Task: estimate the HSE06 result for N on O's site near the interface of SiO2 on the polar faces of 4H-SiC (0.9 Å into the amorphous SiO2 from interface 1, the Si face, (0001), of 4H-SiC against SiO2, at a site bonded to 2 Si) (remark: one site in one model; shallow levels aren't counted).
Answer: thermodynamically stable charge state with EF at the 4H-SiC valence band maximum 0.00 e and thermodynamically stable charge state with the Fermi level at the 4H-SiC CBM -1 e